Calculated properties

When Na2HgSiTe4 in I-42m is calculated with r2SCAN meta-GGA, the shear modulus is 8 GPa and the Young's modulus is 21 GPa.
We ran r2SCAN meta-GGA on HfVO4 in Cmmm, orthorhombic and found that its shear modulus is 117 GPa and its Young's modulus is 303 GPa.